crystal  space group  theory  remark  theoretical band gap E_g [eV]
As1 Ga3 P2  Cmc2_1, #36  HSE06+D3  -  2.0
Ba1 Ca1 Mg4 N4  P-3m1, #164  HSE06  -  1.8
Ag7 In1 N16 P8  P-4, #81  r²SCANh  -  1.8
Ag2 Al2 Pb1 S8 Sn3  P2_1/c, #14  HSE06  -  1.8
O20 P4 Pb1 Pr6  P-1, #2  HSE06  4f levels left out  5.5
CuAlSiTe4  I-4  HSE06  -  1.1
Ge1 S2 Tl2  P-3m1, #164  vdW-DF3-opt2  -  0.0
Ag1 Br1 Se1 Zn1  Pca2_1, #29  HSE06  -  2.4